First-principles data

When a neutral Si monovacancy (site 3 of 3) in HfSi$_{3}$O$_{8}$ (space group No. 3) (24-atom cell) is calculated with vdW-DF-cx, the net spin magnetic moment per cell is 4 Bohr magnetons and the maximum atom-resolved spin moment is 0.521 Bohr magnetons.
We ran GGA-PBE on the (100) surface plane of CoMnB$_{2}$ (space group No. 31) (6.0 Å film) and found that its N(E) within ~0.2 eV of E$_{F}$ is 0.504 states/eV per atom, its spin polarisation of the electronic states near the Fermi level is -52.04 % and its maximum atom-resolved spin moment is 2.675 Bohr magnetons.
We ran HSE06@PBE on BiSbSeTe$_{2}$ (space group No. 1) and found that its computed maximum gap around the Fermi energy is 0.245 eV and its computed occupied-unoccupied gap is 0.245 eV.
When InSc$_{2}$N$_{3}$ (space group No. 71) is calculated with LDA, the computed E$_{g}$ (direct) is 1.539 eV.
We ran LDA on a neutral Sc monovacancy (site 1 of 2) in InSc$_{3}$N$_{4}$ (space group No. 65) (32-atom cell, from the pure elements) (remark: doubtful: it includes the strain energy of another functional's geometry) and found that its ΔE$_{f}$ is 9.82 eV.
We ran GGA-PBEsol on a N-on-O substitution in HfOTe (space group No. 156) (11.1% N) and found that its N(E) within ~0.4 eV of E$_{F}$ is 0.222 states/eV per atom.
We ran GGA-PBE on a vanadium-on-Ti substitution (next to 4 C and 2 N) in Ti$_{5}$C$_{2}$N$_{3}$ (space group No. 12) (1 in 15) and found that its N(E) within ~0.4 eV of E$_{F}$ is 0.348 states/eV per atom.
We ran PET-OMAD-S (machine-learned potential) on a Ge-on-Si substitution (4-fold site) in NiCoSi$_{4}$ (space group No. 166) (1 in 16) and found that its substitutional energy is 0.56 eV.
When a neutral Si monovacancy (site 2 of 2) in Si$_{2}$SnGeO$_{8}$ (space group No. 35) (24-atom cell, from the pure elements) is calculated with MACE-MPA-0 (machine-learned potential), the ΔE$_{f}$ is 13.07 eV.
We ran GGA-PBE on a neutral Cr vacancy in CrFeCoSi (space group F-43m) (32-atom cell) (remark: doubtful) and found that its N(E) within ~0.4 eV of E$_{F}$ is 0.791 states/eV per atom, its spin polarisation of the electronic states near the Fermi level is 5.55 %, its net spin magnetic moment per cell is 22.5 Bohr magnetons and its maximum atom-resolved spin moment is 2.563 Bohr magnetons.
When an O-on-N substitution (site 2 of 4) in ZrHf$_{5}$N$_{6}$ (space group No. 10) (1 in 12) is calculated with GGA-PBEsol, the substitutional energy is -0.98 eV.
When a 2D sheet of WMoTe$_{4}$ is calculated with rSCAN, the computed bandgap energy is 0.00 eV.
We ran LDA on CaBeZnGe2 (space group P4/nmm) and found that its formation enthalpy is -0.38 eV per atom.
We ran GGA-PBEsol on NbTiN$_{2}$ (space group No. 187) and found that its θ$_{D}$ from the mean sound velocity is 795.8 K.
We ran GGA-PBEsol on a Bi-on-Ge substitution in SiGe (space group No. 44) (1 in 16) and found that its length of lattice vector a is 3.945 Å, its b is 6.854 Å, its lattice constant c is 6.860 Å, its average distance from the dopant site to its 4 nearest neighbors is 2.686 Å and its lattice volume change on a per-atom basis is 2.243 %.
We ran LDA on a (001) film of TiRuGe (about 12 Å thick (on the ordered crystal's own axes), with Si for the outermost Ti) and found that its work function Φ is 5.15 eV.
When a lead dopant on a tantalum site in HfMoSi6Ta (space group P2) (sublattice concentration 1/4) is calculated with GGA-PBE, the N(E) within ~0.4 eV of E$_{F}$ is 0.336 states/eV per atom.
When the (0001) surface plane of Cd$_{3}$Sc (space group No. 194) (4.9 Å film) is calculated with SevenNet-0 (machine-learned potential), the surface energy σ is 0.69 J m⁻².
When neutral interstitial S in ZnCdS$_{2}$ (space group No. 156) (32-atom cell, from the pure elements) is calculated with GGA-PBEsol, the ΔE$_{f}$ is 1.50 eV.
When MoTi$_{3}$Si$_{3}$Ge (space group No. 25) (under -2.4% of biaxial strain in the (001) plane (on the ordered crystal's own axes)) is calculated with GGA-PBEsol, the N(E) within ~0.4 eV of E$_{F}$ is 0.629 states/eV per atom.
When CdPb$_{4}$Te$_{5}$ (space group No. 87) is calculated with r²SCAN (remark: doubtful: the gap is so narrow that the bands may be inverted), the CBM effective mass is 0.17 mₑ.
When the (100) surface plane of Ga$_{2}$BaLi$_{2}$ (space group No. 139) (9.9 Å film) is calculated with WC (remark: doubtful: it includes the strain energy of another functional's geometry), the surface energy σ is 0.69 J m⁻².
When a Br-on-I substitution in a sheet of ZnI$_{2}$ (1 in 24) is calculated with r²SCAN, the EA is 3.05 eV.
We ran PBEsol+D3(BJ) on a neutral Ga-on-P antisite (site 2 of 3) in In4GaP3As2 (space group Cm) (30-atom cell) (remark: doubtful: the moment doesn't fit the electron count, so bands are partly filled on this k-mesh) and found that its computed occupied-unoccupied gap is 0.000 eV.